| Compound | Case | Functional | Remark | Cu 2p3/2 binding energy (referenced to the Fermi level, calibrated to one measured line) [eV] | Cu 2p3/2 BE shift from the substrate signal [eV] |
|---|---|---|---|---|---|
| clean Cu(111) surface | surface Cu atom (bonded to 9 Cu, and to Al of the adsorbate; level with the adsorbate-free surface's top heavy atom; one of 3 alike) beside reacted Al2Cl6 (split into Al2Cl5 (on Cu) and Cl (on Cu)), adsorbate coverage of 1.14 per nm² | RPBE ΔSCF on r2SCAN+rVV10 geometries | its lab check passed, but had no case like this; other products may be lower | 932.82 | 0.01 |